Simulation summary

clean Al(111), band of the Al-Cl stretch of Cl bonded to Al and Mo (3 modes per cell) at the reacting site after the step MoOCl4 → MoOCl3* + Cl*, 1.1 nm² per periodic cell
functional: DFT (PBEsol)
remark: not checked against measurements; the product may have lower forms
infrared intensity (per cell, field normal to the surface): 11 km/mol

clean Ru(0001), band of the skeletal bend at CH bonded to two C and Ru (mixed with the bend of CH bonded to two C and Ru; skeletal bend at Ru bonded to two C and 9 Ru; the higher in wavenumber of 2 such; one mode per cell) at the reacting site after the step C5H5* → C5H4* + H* (earlier: Cp is adsorbed alone), 1.0 nm² per periodic cell
functional: rev-vdW-DF2
remark: such values missed their lab check in r2SCAN+rVV10; the product may have lower forms
harmonic wavenumber: 761 cm-1

gas-phase oxidative addition RhCp(CO) + HF → RhHCpF(CO)
functional: transition-state theory with Eckart tunneling on PBE0-D3(BJ)//ωB97X-D3(BJ)
remark: the same calculation in ωB97M-V missed its lab check on rates; may be far slower at low pressure
log10 of the rate constant in cm³ molecule⁻¹ s⁻¹ (100 °C, high-pressure limit): -14.6
log10 of the rate constant in cm³ molecule⁻¹ s⁻¹ (200 °C, high-pressure limit): -14.4
log10 of the rate constant in cm³ molecule⁻¹ s⁻¹ (300 °C, high-pressure limit): -14.1
log10 of the rate constant in cm³ molecule⁻¹ s⁻¹ (400 °C, high-pressure limit): -14.0

a-SiO2/a-InGaZnO4 stack (model 2), O atom (bonded to 2 Si at 1.63 to 1.64 Å with an angle of 126°; 2.7 Å from the defect's centre; 1.1 Å into the amorphous SiO2 from the interface) at an O vacancy with added N (charge -1; 1.7 Å into the amorphous SiO2 from the interface) in a stack
functional: HSE06 ΔSCF
remark: atoms' shifts narrowly missed their lab check; one small model of the interface
core-level O 1s binding-energy shift (relative to the same atom without the defect): -0.58 eV

clean Si(001)-2×1, strained by +1.5% in its plane, neutral P atom on Si's site, A_cell = 2.44 nm²
functional: HSE06-D3(BJ)//r²SCAN+rVV10
remark: its electronic state is in doubt; its k-points omit Γ, so the gap may be too wide; the reference's carrier lies at the surface, so it depends on that one's depth
calculated gap of the thin slab with its surface states (with P in the second atomic layer): 0.37 eV
highest occupied level of the slab (with P in the second atomic layer, relative to vacuum): -5.03 eV
lowest unoccupied level of the slab (with P in the second atomic layer, relative to vacuum): -4.66 eV
calculated gap of the thin slab with its surface states (with P in the third atomic layer (under a dimer row)): 0.33 eV
highest occupied level of the slab (with P in the third atomic layer (under a dimer row), relative to vacuum): -4.98 eV
lowest unoccupied level of the slab (with P in the third atomic layer (under a dimer row), relative to vacuum): -4.65 eV

amorphous In-Ga-Zn oxide (In:Ga:Zn = 1:2:1), O atom (neighbours Ga at 1.85 Å (which has 4 O), Ga at 1.87 Å (4 O), Zn at 1.94 Å (3 O); 2.62 Å from the defect) at an O vacancy (charge 0; the missing O was bonded to 2 In, 1 Ga and 1 Zn; nearest metals Zn at 1.7 Å, In at 2.1 Å, In at 2.1 Å, Ga at 2.5 Å and In at 3.3 Å)
functional: DFT (r2SCAN)
remark: such values missed their lab check; a learned potential made the glass; the sign means little, as η is near 1
quadrupole coupling C_Q of ¹⁷O: 4.48 MHz
field-gradient asymmetry η: 0.98

amorphous Ga-Zn oxide (Ga:Zn = 1:5), Zn atom (bonded to 4 O; 2.35 Å from the defect) at interstitial H (charge -1; as a hydroxyl; nearest metals Zn at 2.3 Å, Zn at 2.5 Å, Zn at 2.8 Å, Zn at 3.0 Å and Zn at 3.4 Å)
functional: DFT (r2SCAN)
remark: such values missed their lab check; a learned potential made the glass; metals trap two of the electrons, and in HSE06 such forms are almost never as stable as charge +1; includes a lasting rearrangement of the glass
quadrupole coupling C_Q of ⁶⁷Zn: 31.7 MHz
field-gradient asymmetry η: 0.70

clean wurtzite ZnO(10-10), C atom (in C9H21O3Ti; bonded to 3 H and C; C-C 1.52 Å; one of 2 alike) of the adsorbed product of the step Ti(OiPr)4 → Ti(OiPr)3* + OiPr*, coverage 0.75 × 10¹⁴ cm⁻²
functional: r²SCAN+rVV10
remark: the product may have lower forms
bond length C-H: 1.09 Å
height above the adsorbate-free surface's top heavy atom: 4.2 Å

the reaction CH3CH2I* → CH2CH2I* + H* on Ir(111) precovered with 4.8 I per nm², 1.03 nm² cell
functional: harmonic transition-state theory on optB88-vdW//rev-vdW-DF2
remark: the same calculation in rev-vdW-DF2 missed its lab check on clean surfaces' barriers; the layer rearranges into a higher form than its reference, and a lower one may exist
log10 of the forward rate constant in s⁻¹ (200 °C): 2.4
log10 of the forward rate constant in s⁻¹ (300 °C): 4.1
log10 of the forward rate constant in s⁻¹ (400 °C): 5.3
log10 of the backward rate constant in s⁻¹ (300 °C, per site at unit coverages): 5.0
log10 of the reaction probability per collision from the gas (300 °C, if the layer doesn't block it): -7.0

bixbyite indium oxide, substitutional Gd on the In site (Gd_{In}), In site with C2 symmetry, neutral charge state, defect concentration 1 × 10²⁰ cm⁻³
functional: HSE06 (partly with r²SCAN force constants) + T-matrix and Boltzmann transport
remark: the same calculation in r2SCAN missed its lab check
reduction of the lattice thermal conductivity at 300 K: 4.7 %
added thermal resistivity at 300 K: 3.8 m K/kW

Mn_6 on low-temperature (α) cristobalite SiO2(101), 4.9 F·nm⁻²
functional: r²SCAN+rVV10
remark: this method missed its lab check; reactions weren't searched for, so a lower one may exist
energy of a form that breaks surface bonds, relative to the lowest intact form: -0.89 eV

vanadium (V) [Im-3m, #229], stretched along [111], otherwise unconstrained
functional: DFT (r2SCAN)
transverse strain (perpendicular to the load and to [1-10], at 22.5% tensile strain): -6.9 %
transverse strain (perpendicular to the load and to [1-10], at 25% tensile strain): -7.3 %